Simulation summary

1. Si(100)-(2×1), with one NH2 and one H on each dimer, and every NH2 on the same side of the row versus methylated amorphous SiO2 (a model of SiOCH), with 2.8 Si-CH3 and 1.4 OH per nm², initial uptake of tricarbonyl(2,3-dimethylbutadiene)ruthenium with no inhibitor, precursor at 10 Pa: transition-state theory on r²SCAN+rVV10 (no better than guessing on published processes) (remark: this method missed its lab check on sticking probabilities; first steps on ideal surfaces, not a film's selectivity; one patch of a glass that a learned potential made; the limits are for a further step that takes 1 s or no time; the slab may have a lower form; this approach missed its lab check on selectivity; uptake on SiOCH may be too low) decimal logarithm of the nitrided Si over SiOCH uptake rate ratio, lower bound, at 250 °C -3.5, decimal logarithm of the nitrided Si over SiOCH uptake rate ratio, lower bound, at 350 °C -2.7, upper bound on log10 of the nitrided Si to SiOCH uptake-rate ratio at 250 °C -1.9, upper bound on log10 of the nitrided Si to SiOCH uptake-rate ratio at 350 °C 0.0